Simulation summary

Calculations on a Zn atom (with a share of the trapped electrons; neighbours O at 1.94, 1.98 and 2.02 Å; nearest metal Zn at 2.42 Å; 2.9 Å from the defect) at an O vacancy holding one H (charge -1; as H on metal; the missing O was bonded to 3 In and 2 Zn; nearest metals In at 1.8 Å, Zn at 2.1 Å, In at 2.3 Å, In at 2.8 Å and Zn at 2.9 Å) in a-In-Zn-O (cation ratio In:Zn = 1:2) with r2SCAN (remark: not checked against measurements; a learned potential made the glass; it may ionize in a larger cell; metals trap two of the electrons, and in HSE06 such forms are almost never as stable as charge +1; without the cell's charged background, about 0.2 eV higher per unit of positive charge; with the core hole its sign may differ) yield an initial-state Zn 1s binding-energy shift (relative to its element's mean in the defect-free film) of 0.77 eV and an initial-state Zn 1s binding-energy shift (relative to the same atom without the defect) of 0.79 eV.